Computed values

r²SCAN+D3(BJ)-ATM gives Cu2Sc2Ba3O5S2 (I4/mmm, No. 139) (under uniaxial strain of -1.5% in the [001] direction) a static dielectric constant of 21. DFT-r2SCAN predicts that AuAg2Zn (P4/mmm) has a formation energy of -0.1 eV per atom.